| compound | space group | system | method | remark | result |
|---|---|---|---|---|---|
| hydroxylated monoclinic ZrO2(001), with 7.5 bridging OH per nm² | - | etch step HBr(g) → Br (on 1 Zr) + H (on 1 O) (HBr splitting its H-Br bond, starting over Zr and O), 1.07 nm² cell | HSE06-D3(BJ)//r²SCAN+rVV10 | not checked against measurements | product energy relative to the separated reactants -1.71 eV |
| clean (110) facet of In$_{0.5}$Ga$_{0.5}$As | - | etch step COF2(g) → COF (on 1 As) + F (on 1 In) (COF2 breaking its C-F bond), lateral cell size: 1.46 nm² | r²SCAN+rVV10 | the alloy is an ordered stand-in; the path starts from an adduct; the saddle covers only a later part of the step | zero-point energy correction to the barrier relative to the adsorbed reactant -0.03 eV |
| bixbyite In$_2$O$_3$ | No. 206 | oxygen–indium divacancy, 6-coordinate In site, mean In–O bond length 2.19 Å, spin-only moments 1 μB (charge 0) and 0 μB (charge -1) | r2SCAN | one charge is never the lowest (negative U) | offset ΔQ of the potential energy curve minima for charge states 0 and -1 2.61 amu^½ Å; ΔR$_{max}$ between charge states 0 and -1 0.14 Å |
| amorphous In-Ga-Zn oxide (In:Ga:Zn = 2:3:1) | - | O atom (bonded to 2 Ga and 1 Zn; 3.15 Å from the defect) at an O vacancy holding two H (charge 0; as two H on metals; the missing O was bonded to 2 In and 1 Ga; nearest metals Ga at 1.8 Å, In at 2.1 Å, In at 2.5 Å, Ga at 3.0 Å and Zn at 3.0 Å) | r2SCAN | not checked against measurements; a learned potential made the glass; with the core hole its sign may differ | O 1s XPS binding energy shift (initial-state approximation) referenced to the mean of all O sites in the defect-free film 0.19 eV; ΔE$_B$(O 1s, initial state) with respect to the same site in the defect-free cell 0.16 eV |
| clean Si$_{0.75}$Ge$_{0.25}$(001)-2×1 | - | band of the bend of SiH bonded to three Si (2 modes per cell) at the reacting site after the step AsH3(g) → AsH2* + H* (at the two atoms of one dimer (bare Si and bare Si)), slab model with a cell area of 2.4 nm² | rev-vdW-DF2 | the product may have lower forms | intensity-weighted centroid of the harmonic frequencies 596 cm^-1 |
| bare wurtzite ZnO(10-10) | - | reaction Ti(OiPr)4 → Ti(OiPr)3* + OiPr* (dissociative adsorption), 1.34 nm² cell | rev-vdW-DF2//r²SCAN+rVV10 | r2SCAN+rVV10 missed its lab check on barriers; a lower path may exist; crowded by its periodic images | activation energy from the adsorbed state 0.81 eV; ΔE‡ measured from the infinitely separated reactants -2.24 eV; backward reaction barrier 0.04 eV |
| solid Fe(C10H14O2)(CO)3 (C10H14O2 has SMILES CC(=O)OC1=CC(C)(C)CC=C1) | - | molecular crystal, space group P-1, 2 formula units per primitive cell | PBE0-D4//rev-vdW-DF2 | the same calculation in rev-vdW-DF2 missed its lab check on differences between like compounds | electronic sublimation energy (no vibrational corrections) 91.9 kJ mol⁻¹; heat of sublimation at 298 K 86.6 kJ mol⁻¹; D4 contribution to ΔE$_{sub}$ (static) 99.2 kJ mol⁻¹ |
| substrate-free Hf$_{0.5}$Zr$_{0.5}$O$_2$ film 6 cation layers thick, cut parallel to the (001) plane of the tetragonal P42/nmc crystal | - | indices based on a 3.6 × 3.6 × 5.2 Å unit cell, layered Hf/Zr ordering, 4 adsorbed H$_2$O per face, 26 Å² surface cell | LDA on r²SCAN+rVV10 geometries | the same calculation in r2SCAN+rVV10 missed its lab check; it may have no barrier to the lower form; only metastable | specific surface energy (mean of both faces, relative to the crystal and free H2O at 0 K) -1.76 J m-2 |
| titanium oxide TiO$_2$ | No. 136 | rutile-type, [001] shear of (110) planes, otherwise stress-free | RPBE | past the first instability in r2SCAN | shear component of the Cauchy stress at an imposed shear strain of 22.9% 19.2 GPa; shear component of the Cauchy stress at an imposed shear strain of 24.5% 19.0 GPa; shear component of the Cauchy stress at an imposed shear strain of 25.4% 18.6 GPa; shear component of the Cauchy stress at an imposed shear strain of 26.2% 18.2 GPa; shear component of the Cauchy stress at an imposed shear strain of 28% 17.0 GPa |
| interstitial H near the interface of HfO2 on GaAs(110) | - | 1.9 Å into the GaAs from interface 2, the lower (110) face of GaAs against HfO2, bonded to 1 As + 1 Ga at charge +1, bonded to 1 Ga at charge -1 | HSE06 | one site in one model; includes a wider rearrangement of the stack; not converged with the cell's size; its depth differs with its charge; this method missed its lab check | E(+1/-1) − E$_V$, with E$_V$ of GaAs 0.52 eV; conduction band minimum of GaAs minus the (+1/-1) charge transition level 0.73 eV; +1/-1 CTL referenced to the VBM of amorphous HfO$_2$ 3.65 eV; E$_C$ − E$_t$ (+1/-1, a-HfO$_2$) 1.91 eV |
| titanium silicide TiSi$_2$ | No. 63 | P bound to the Si vacancy, energetically preferred Si site, 2 Si and 6 Ti around P, vacancy creation energy counted, P supplied by P2 gas, removed Si transferred to its elemental reservoir | r²SCAN+rVV10 on rescaled r²SCAN geometries | not checked against measurements | heat of solution without zero-point correction -1.20 eV; heat of solution with the ZPE correction calculated in r2SCAN -1.17 eV |
| Al(CH$_3$)$_3$_ad → Al(CH$_3$)$_2$_ad + CH$_3$_ad on F-precovered RuAl(100) (Al-term., 14.9 F_ad/nm²) | - | periodic surface cell of 1.07 square nanometres | r²SCAN+rVV10//rev-vdW-DF2 | this method puts whole depositions too far uphill; the surface itself rearranges | energy of reaction with all species adsorbed separately -0.77 eV |
| bare Al(111) | - | ordered monolayer of the carboxylic acid C3H6O2 (R-COOH → RCOO* + ½ H2, R = ethyl), 4.15 molecules per nm², 2 per cell | rev-vdW-DF2 | this kind of calculation missed its lab check | height of the monolayer's topmost atom above that of the uncoated surface, excluding hydrogen atoms 4.4 Å |
| amorphous oxide of In and Zn in the atomic ratio 5:1 | - | O atom (of a hydroxyl; neighbours Zn at 2.01 Å (which has 4 O), In at 2.17 Å (5 O); H at 0.968 Å; 0.97 Å from the defect) at interstitial H (charge +1; as a hydroxyl; nearest metals Zn at 2.4 Å, In at 2.7 Å, In at 2.8 Å, In at 3.0 Å and In at 3.5 Å), 1 eV smearing, energy calibration from the experimental ZnO peak position | LAK with a full core hole on r²SCAN geometries | not checked against measurements; a learned potential made the glass | O K-edge XANES peak height (absolute cross section, peak 1 of 2) 1.36 Mb; maximum cross-section σ$_{max}$ of O K-edge absorption peak 2 of 2 0.43 Mb |
| diamond cubic Si | Fd-3m | S on Si's site next to Se on Si's site, in its lowest form at each charge | HSE06 | - | ΔE^f (q = +2, E$_F$ = E$_v$, hydrostatic, ΔV/V$_0$ = -1.5%) 58 meV; ΔE^f (q = +2, E$_F$ = E$_v$, hydrostatic, ΔV/V$_0$ = +1.5%) -59 meV; change in defect formation energy at -2% biaxial strain in the (001) plane, most favorable orientation, charge state +2, Fermi level at the VBM 258 meV; change in defect formation energy at +2% biaxial strain in the (001) plane, most favorable orientation, charge state +2, Fermi level at the VBM 212 meV; change in defect formation energy at -1% strain under uniaxial stress along [110] for charge state +2, most favorable orientation, Fermi level at the VBM 104 meV; change in defect formation energy at +1% strain under uniaxial stress along [110] for charge state +2, most favorable orientation, Fermi level at the VBM -12 meV |
| SiH$_2$CH$_3$ adsorbate on the Si termination of Mo$_3$Si(110) with an existing CO adlayer (3.0 CO nm⁻²) | - | periodic surface cell of 1.35 square nanometres | rev-vdW-DF2 | - | total net Bader charge summed over the adsorbate atoms -0.20 e; adsorption-induced work function change -0.40 eV; maximum harmonic vibrational wavenumber of the adsorbate 3045 cm^-1 |
| t-Te | - | carbon interstitial | HSE06 | a lower state may be missing; this method missed its lab check | minimum stable charge state -1 e |
| reaction Co(acac)3* → Co(CH3C(O)CHC(CH2)O)(acac)2* + H* on Co/Si-terminated CoSi(100) precovered with 10.2 H per nm² | - | 1.56 nm² cell, acac: acetylacetonate | harmonic transition-state theory on RPBE//rev-vdW-DF2 | may be too fast, as any rise to the separated fragments isn't counted; the reactant is unbound in this method, so this means little | lg(k$_{fwd}$/s⁻¹) at 200 °C -25.0; lg(k$_{fwd}$/s⁻¹) at 300 °C -19.0; lg(k$_{fwd}$/s⁻¹) at 400 °C -14.7 |
| loss of one H from BH$_2$OC(CH$_3$)(CHC(CH$_3$)(O))* to form BHOC(CH$_3$)(CHC(CH$_3$)(O))* and H* on cobalt (0001) | - | - | harmonic transition-state theory on r²SCAN+rVV10//rev-vdW-DF2 | the same calculation in rev-vdW-DF2 missed its lab check on barriers; a lower, chelated state may have been missed | lg(k$_{fwd}$/s⁻¹) at 200 °C 9.6; lg(k$_{fwd}$/s⁻¹) at 300 °C 10.3; lg(k$_{fwd}$/s⁻¹) at 400 °C 10.8 |
| adsorbate-free Cu (111) facet | - | surface Cu atom (bonded to 9 Cu, and to Si of the adsorbate; 0.1 Å above the adsorbate-free surface's top heavy atom) beside the adsorbed product of the step SiH2* → SiH* + H* (earlier: SiH4 dissociates at its bond to H, then the fragment gives H to the face), areal coverage of 1.14 per square nanometer | r²SCAN+rVV10 | the product may have lower forms | shortest Cu–Cu bond length 2.50 Å; longest Cu–Cu bond length 2.59 Å; length of the Cu-Si bond to the adsorbed species 2.42 Å |
| zinc-blende AsGa | No. 216 | complex formed by a silicon dopant on a gallium site and a carbon dopant on an arsenic site, charge 0, atom: C with 1 Si at 1.90 Å and 3 Ga at 2.10 Å, part of the defect | PBEsol ΔSCF on r²SCAN geometries | such values missed their lab check; one k-point can split like atoms by about 0.3 eV | ΔE$_B$(C 1s) relative to C_As (q = -1) 0.55 eV |
| molybdenite (MoS$_2$) | No. 194 | complex formed by a nitrogen dopant on a sulfur site and a carbon dopant on a sulfur site, 2H polytype, at the measured lattice, charge -1, C3v symmetry, local vibrational mode: the 2nd highest of 4, shared by the defect's C and N | PBEsol | - | harmonic wavenumber ν̃ 750 cm^-1 |
| amorphous oxide of Ga and Zn in the atomic ratio 1:1 | - | O atom (bonded to 2 Ga and 1 Zn at 1.82 to 2.04 Å), pristine structure from quench run 7 | r²SCAN with semicore states | such values missed their lab check; a learned potential made the glass; the sign means little, as η is near 1 | ¹⁷O quadrupole coupling C_Q (eQV_zz/h) 5.64 MHz |
| hydroxylated α-Al2O3(0001), with 15.3 bridging OH per nm² | - | reaction O-H* + Al(iBu)3 → O-Al(iBu)2* + isobutane (first ligand exchange), 1.37 nm² cell | r²SCAN+rVV10 | - | TS bond length of the new H-C bond 1.59 Å; TS bond length of the new Al-O bond 1.94 Å; saddle-point distance R(O···H) of the bond broken in the reaction 1.11 Å; saddle-point distance R(Al···C) of the bond broken in the reaction 2.26 Å; transition-state ν$_{imag}$ (lower bound) 846 cm^-1 |